We ran PBE+U on RbNiZrF7 (Cmcm) and found that its volume is 15.1 Å³ per atom.